Q: What does ωB97M-V//r2SCAN+rVV10 give for the etch step (*O)2SiF(OH) + HF(g) + HF(g) → (*O)SiF2(OH) + *OH + HF(g) (HF breaking the Si-O back bond, with a second HF as the proton's relay) on a-SiO₂ surface, OH coverage 4.1 nm⁻² (at a site where one Si atom starts bonded to F at 1.59, O at 1.59, O at 1.61, O at 1.63 Å, 1.45 nm² cell) (remark: not checked against measurements; a better way to the gas may need less; one patch of a glass that a learned potential made; one site of one small amorphous model; the reference surface relaxed to a lower form; the surface is metastable, as it has a lower form)?
A: The energy to desorb the gaseous product is 0.65 eV.